| compound | symmetry | theory | longitudinal wave velocity of the polycrystalline aggregate [km/s] | shear sound speed (polycrystalline) [km/s] | Θ_D (elastic) [K] |
|---|---|---|---|---|---|
| Sr2CaPdAl3Ge2 | #38 | DFT-PBEsol | 5.017 | 2.976 | 352.5 |
| CaMgGa2 | #225 | DFT-PBEsol | 4.447 | 2.523 | 303.6 |